Calculated properties

When VSe [No. 194] (-1% biaxial strain in the (0001) plane) is calculated with DFT (r2SCAN) (remark: not the ground state), the net magnetization is 1.50 μB/atom.